At the PBEsol level, Fe3CuNi2Ge2 (space group Fmmm) shows a cell volume per atom of 11.4 A^3/atom.
At the LDA level, scheelite-type CaMoO4 (+3% equibiaxial strain in (110)) shows an E_strain of 9.515 meV per atom and a direction-averaged in-plane stress σ_ip (positive for tension) of 4.131 GPa.
According to PET-OMAD-S (machine-learned potential), NbCo2Cu (space group Fm-3m) (+1.5% equibiaxial strain in (001)) has a cell volume per atom of 12.1 A^3/atom.
According to PBEsol, CaMn2NAs (space group Cmcm) has a lattice parameter along the a axis of 3.675 Å, a b of 10.63 Å, a lattice parameter c of 7.029 Å, a density of 5.777 g/cc and a mean distance to the closest neighbouring atom of 2.060 Å.
At the OFR2 level, RuRh3Al4 (space group Pmmm) shows a density of states within about 0.2 eV of the Fermi energy of 0.171 states/eV per atom.
According to HSE06, RbMoSeO6 (space group P312) (+1% [11-20] uniaxial strain) (remark: doubtful: the k-mesh, or the interpolation on it, may be too coarse) has a density of states within about 0.2 eV of the Fermi energy of 0.154 states/eV per atom.
According to SevenNet-l3i5 (machine-learned potential), B5N4As (space group I-4m2) (remark: doubtful: it relaxed to a cell whose proportions differ from the given one's by over 8%; without LO-TO splitting) has a highest Γ-point phonon frequency of 1030 cm-1.
At the MACE-MPA-0 (machine-learned potential) level, YAgOSe (space group R-3m) shows a wavenumber of the lowest-lying optical phonon at the Brillouin zone centre (negative if imaginary) of 67.63 cm-1.
At the MACE-MPA-0+D3(BJ) (machine-learned potential) level, Sr2AlNbO6 (space group I4/m) (-2.4% [110] uniaxial strain) shows an E_strain of 5.465 meV per atom and a uniaxial stress (tension positive) of -6.263 GPa.
According to r2SCAN, NH4At (space group Imm2) has a reciprocal of the direction-averaged inverse hole effective mass of 1.442 m₀.
At the SevenNet-0 (machine-learned potential) level, Ag2CuSbO4 (space group P1) shows a ΔH_f of -0.62 eV per atom.
At the LDA level, Ca2ZnAl3 (space group R-3m) shows a cell volume per atom of 19.5 A^3/atom.
At the HSE06 level, CdMgSTe (space group Pmm2) ((100) in-plane biaxial strain of -2.25%, no out-of-plane cell relaxation) shows a theoretical bandgap energy of 1.88 eV.
At the PET-OMAD-S (machine-learned potential) level, Sc2MoGa3 (space group R-3m) shows a cell volume per atom of 17.1 A^3/atom.
According to LDA, NaBC (space group P63/mmc) (-1.5% biaxial strain in the (0001) plane) has an E_strain of 8.012 meV per atom and a direction-averaged in-plane stress σ_ip (positive for tension) of -9.719 GPa.
At the PBEsol level, BaMg5P4 (space group P-3m1) (+0.75% uniaxial strain along [1-100]) (remark: without LO-TO splitting) shows a highest Γ-point phonon frequency of 343 cm-1.
According to LDA, MgCd3SeTe3 (space group P3m1) has a theoretical minimum direct band gap of 0.606 eV.
At the sX-LDA level, AlB2P2Sb (space group P3m1) (fixed GaB2P2Sb cell) shows a theoretical bandgap energy of 0.70 eV.
At the HSE06 level, Rb2Au2Se3S (space group Amm2) shows a theoretical minimum direct band gap of 2.267 eV.
At the PBEsol level, rock-salt MgTe shows an energy relative to the R3m phase of -3.30 meV per atom.
At the HSE06 level, Pd3FeAg2 (space group P4/mmm) shows a theoretical bandgap energy of 0.00 eV.
At the r2SCAN level, AuCuIn4 (space group P4/mmm) (-0.5% equibiaxial strain in (110)) shows a density of states within about 0.2 eV of the Fermi energy of 0.324 states/eV per atom, an E_strain of 0.305 meV per atom and a direction-averaged in-plane stress σ_ip (positive for tension) of -0.364 GPa.
At the PET-MAD-S 1.6 (machine-learned potential) level, ZnGaSbTe (space group R3m) shows a cell volume per atom of 28.9 A^3/atom.
According to HSE06, YBS3 (space group C2/m) ((001) in-plane biaxial strain of +2.25%, no out-of-plane cell relaxation) has a theoretical bandgap energy of 2.39 eV.
At the LDA level, PbGe5 (space group Imm2) shows an incompressibility of 62 GPa.
According to BEEF-vdW, Ti2PdAg (space group Fm-3m) has a density of states within about 0.2 eV of the Fermi energy of 1.365 states/eV per atom, a Fermi velocity averaged over the Fermi surface of 2.261 10⁵ m/s, a spin polarization ratio near the Fermi energy of 32.05 % and a maximum spin magnetic moment on a single atom of 0.718 Bohr magnetons.
At the LDA level, CsRbAgSb (space group Ama2) (remark: doubtful: it includes the strain energy of another functional's geometry) shows a ΔH_f of -0.37 eV per atom.
At the PBEsol level, Si5GeSn4 (space group R3m) shows a second-order elastic constant C33 of 132.1 GPa, a second-order elastic constant C44 of 34.18 GPa, a Poisson's ratio (Hill) of 0.248, a Vickers hardness predicted by an empirical model of 5.822 GPa, a longitudinal wave velocity of the polycrystalline aggregate of 5.097 km/s and a transverse elastic wave velocity in the polycrystal of 2.949 km/s.
At the PBEsol level, Rb2YScS4 (space group P2/m) shows a reciprocal of the direction-averaged inverse hole effective mass of 0.504 m₀, a Voigt–Reuss–Hill shear modulus of 30.33 GPa, a Hill-averaged Young's modulus of 75.44 GPa, a frequency of the highest optical mode at Γ in the computed cell of 294.1 cm-1, a Poisson's ratio (Hill) of 0.244 and a longitudinal wave velocity of the polycrystalline aggregate of 4.986 km/s.
At the r2SCAN level, Cu7Ge (space group Fm-3m) ([110], [001] shear strain component = +0.75%) shows a density of states within about 0.2 eV of the Fermi energy of 0.256 states/eV per atom, an E_strain of 0.189 meV per atom and a shearing stress of 0.675 GPa.
At the MACE-MPA-0 (machine-learned potential) level, ScRh2NiB (space group P4/mmm) (-1.5% equibiaxial strain in (110)) shows an E_strain of 4.859 meV per atom and a direction-averaged in-plane stress σ_ip (positive for tension) of -3.937 GPa.
According to HSE06, Pt2CdGa2 (space group P-3m1) has a density of states within about 0.2 eV of the Fermi energy of 0.295 states/eV per atom.